Simulation summary

crystal; case; method; shortest Ru-Cu distance [Å]; Bader charge of the Ru solute [e]; expansion normal to the boundary, relative to the clean one [Å]
Ru at the Σ7 (321)[-111] symmetric tilt grain boundary in fcc Cu; substituting for Cu, 1.05 solute atoms per nm²; DFT-r2SCAN; 2.51; -0.13; 0.00